First-principles data

crystal & space group & case & method & remark & result \\
\hline
V2RhPt & Cmmm & neutral V vacancy, 32-atom cell, from the pure elements & HSE06 & doubtful: it includes the strain energy of another functional's geometry & defect formation enthalpy ΔH_f 2.96 eV \\
Ca₃Hf₂TaN₆ & C2/m & (100) face, thickness t = 13.9 Å & r2SCAN & - & mean nearest-neighbour distance 2.210 Å; distance between the top and bottom atomic planes of the slab 11.82 Å; shortest nearest-neighbor distance 2.067 Å \\
Co₂Ag₂Cu & R3m & - & EAM (force field) & - & c44 38.73 GPa; ν (Hill average) 0.359; isotropic aggregate V_P 4.609 km/s; S-wave velocity of the polycrystalline material 2.160 km/s; Debye temperature Θ_D from the average sound velocity 300.8 K \\
TaNbMoMn & P4mm & - & PBEsol & - & D(E) averaged from about 0.2 eV below to about 0.2 eV above E_F 0.704 states/eV per atom; mean magnitude of the group velocity on the Fermi surface 4.574 10⁵ m/s; arithmetic mean of the Voigt and Reuss shear moduli 87.76 GPa; E_Hill 234.6 GPa; c11 412.3 GPa; c12 157.3 GPa \\
CdAs2 & P41212 & (001) surface, 5.1 Å film & HSE06 & - & E_vac − E_CBM 3.15 eV \\
K₂Mg₂AsBi & P4mm & - & PBEsol & - & c44 12.05 GPa; ν (Hill average) 0.229; isotropic aggregate V_P 3.461 km/s; S-wave velocity of the polycrystalline material 2.052 km/s; Debye temperature Θ_D from the average sound velocity 218.6 K \\
HfTi₂Sb & Cmcm & (001) face, thickness t = 5.9 Å & r2SCAN & - & D(E) averaged from about 0.2 eV below to about 0.2 eV above E_F 1.351 states/eV per atom \\
Ti₅MoCo₄ & P4/mmm & neutral titanium vacancy (site 1 of 3), simulation box of 40 atoms & PBEsol & - & D(E) averaged from about 0.4 eV below to about 0.4 eV above E_F 0.964 states/eV per atom \\
SbP & R3m & two-dimensional (2D) nanosheet, thickness of 3 layers & r2SCAN+D3(BJ) & doubtful & work function φ 3.73 eV \\
rock-salt HfC & - & bismuth replacing hafnium, substituted fraction x = 1/16 & HSE06 & - & D(E) averaged from about 0.4 eV below to about 0.4 eV above E_F 0.159 states/eV per atom \\
YAuSi & P6₃/mmc & neutral yttrium vacancy, simulation box of 24 atoms & PBEsol & - & D(E) averaged from about 0.4 eV below to about 0.4 eV above E_F 0.515 states/eV per atom \\
MoMn₂Al & - & (110)-oriented slab, around 8 angstroms thick, outermost aluminum swapped out for indium & PBEsol+DMFT & - & largest local d moment surviving at long times in the paramagnet 1.705 μB; largest equal-time local magnetic moment of any d shell 2.569 μB; quasiparticle mass enhancement 2.766 \\